AlBN2(11-20) slab [P3m1, trigonal], 5.7 Å film; PET-OMat-S (machine-learned potential); surface energy 0.54 J/m2
InGa2P3(110) slab [Cmc21, orthorhombic], 7.8 Å film; DFT-PBE; surface energy 0.56 J/m2
B2 CoFe(110) slab, 9.9 Å film; PET-OMat-S (machine-learned potential); surface energy 2.31 J/m2
ordered SrZr0.5Ti0.5O3(100) slab [I4/m, tetragonal], 11.1 Å film; DFT (LDA); surface energy 1.29 J/m2
Heusler LiNi2Sn(110) slab, 10.6 Å film; PET-OMat-S (machine-learned potential); surface energy 1.04 J/m2
PdAg2ZnAl4(010) slab [Amm2, orthorhombic], 5.9 Å film; PET-OMAD-S (machine-learned potential); surface energy 0.98 J/m2
Na4OBr2(001) slab [I4/mmm, tetragonal], 21.8 Å film; DFT-PBE; surface energy 0.18 J/m2
barium monosilicide(100) slab [Cmcm, orthorhombic], 9.9 Å film; SCAN (remark: doubtful: it includes the strain energy of another functional's geometry); surface energy 0.85 J/m2
SrYCoO4 [I4mm], (100) surface, 3.7 Å film; r2SCAN+rVV10 (remark: doubtful: it includes the strain energy of another functional's geometry); surface energy 1.28 J/m2
Al2B2N3P(010) slab [Cm, monoclinic], 5.4 Å film; DFT-PBEsol; surface energy 1.16 J/m2
ScZnAlO4 [R3m], (11-20) surface, 4.9 Å film; DFT (LDA); surface energy 1.00 J/m2
TiTa2Nb2N5 [C2/m], (100) surface, 10.4 Å film; DFT-PBEsol; surface energy 1.97 J/m2
ordered CdSe0.5Te0.5(11-20) slab [P3m1, trigonal], 11.3 Å film; DFT-PBEsol (remark: doubtful: it includes the strain energy of another functional's geometry); surface energy 0.23 J/m2
potassium hexafluorotitanate(IV) [P-3m1, trigonal], (10-10) facet, 4.9 Å film; r2SCAN+D3(BJ)-ATM (remark: doubtful: it includes the strain energy of another functional's geometry); surface energy 0.34 J/m2
hcp copper(0001) slab, 6.4 Å film; EAM (force field); surface energy 1.84 J/m2; vs experiment: Cu (Fm-3m): mean surface energy = 1.78 J/m²
RuNiAl4(11-20) slab [R-3m, rhombohedral], 4.0 Å film; PET-OMat-S (machine-learned potential); surface energy 1.35 J/m2
ZrWN2(11-20) slab [P-6m2, hexagonal], 7.3 Å film; DFT-PBEsol; surface energy 1.15 J/m2
marcasite-type ruthenium diarsenide(100) slab [Pnnm, orthorhombic], 13.6 Å film; DFT-PBE; surface energy 1.94 J/m2
ZrGa2(010) slab [Cmmm, orthorhombic], 13.0 Å film; DFT-PBEsol (remark: doubtful: it includes the strain energy of another functional's geometry); surface energy 1.40 J/m2
ordered Cd0.25Hg0.25Zn0.5S(010) slab [Cm, monoclinic], 5.9 Å film; DFT-PBEsol; surface energy 0.36 J/m2
NiAs2 [Fm-3m], (111) surface, 10.0 Å film; PW91 (remark: doubtful: it includes the strain energy of another functional's geometry); surface energy 0.57 J/m2
PtCu3(100) slab [P2/m, monoclinic], 12.6 Å film; rev-vdW-DF2 (remark: doubtful: it includes the strain energy of another functional's geometry); surface energy 2.07 J/m2
ordered In0.5Ga0.25Al0.25Sb(11-20) slab [R3m, rhombohedral], 9.1 Å film; MACE-MPA-0 (machine-learned potential); surface energy 0.40 J/m2
ordered Sn0.5Ge0.5O2(100) slab [I-4m2, tetragonal], 5.8 Å film; rigid-ion Morse (force field); surface energy 1.64 J/m2
WGeSi [Cmcm], (001) surface, 11.6 Å film; DFT-r2SCAN (remark: doubtful: it includes the strain energy of another functional's geometry); surface energy 2.12 J/m2
elemental silver(110) slab, 17.6 Å film; PET-OMAD-S (machine-learned potential); surface energy 1.24 J/m2; vs experiment: Ag (Fm-3m): mean surface energy = 1.14 J/m² (crystal-vapor)
TaNbN(100) slab [P4/nmm, tetragonal], 7.9 Å film; DFT-r2SCAN (remark: doubtful: it includes the strain energy of another functional's geometry); surface energy 2.53 J/m2
SrCaPCl [P4/mmm], (110) surface, 12.1 Å film; revPBE+D3(BJ) (remark: doubtful: it includes the strain energy of another functional's geometry); surface energy 0.55 J/m2
Pb2Si [Imm2], (010) surface, 13.9 Å film; DFT-PBE (remark: doubtful: the cells may differ in a second way, such as a distortion that only some of them made, so their differences needn't come from the stated change); surface energy -0.12 J/m2
orthorhombic platinum silicide(100) slab [Pnma, orthorhombic], 11.2 Å film; DFT-PBE (remark: doubtful: it includes the strain energy of another functional's geometry); surface energy 1.41 J/m2
BaFeCoAs2(100) slab [I-4m2, tetragonal], 3.9 Å film; DFT-PBE (remark: doubtful); surface energy 1.07 J/m2
α-lithium metaaluminate(11-20) slab, 4.2 Å film; rigid-ion Morse (force field); surface energy 2.70 J/m2